Crystal, Symmetry, System, Method, Remark, Result
LiFeSi, Pmmn, without spin polarization, DFT (r2SCAN), -, formation energy -0.02 eV per atom
NaTl₂FeCl₆, Fm3̄m, -, r2SCAN+rVV10, -, formation energy -1.40 eV per atom
Ti₅Be₂B₄, Immm, -, DFT (r2SCAN), -, formation energy -0.66 eV per atom
Tl₂Mn₃Cl₈, R3̄m, -, r2SCAN+U+rVV10, the magnetic order is undecided, magnetic moment 0.00 μB per atom
Li₂FeO₄, I4̄, -, DFT-PBE, -, largest atomic moment 1.14 μB; magnetisation 0.00 T; lead of parallel spins over the best other order -28.5 meV per magnetic atom
LuScCo₄B₄, P4/mmm, -, DFT (r2SCAN), -, volume 10.6 Å³ per atom
monoclinic Cu₂SiS₃, -, -, r2SCAN+rVV10, -, formation energy -0.56 eV per atom
CuMn₂NTe, P4/mmm, -, DFT (r2SCAN), -, largest atomic moment 3.75 μB; magnetisation 0.00 T; size of the spin polarisation at Fermi level 0.0 %; lead of parallel spins over the best other order -295 meV per magnetic atom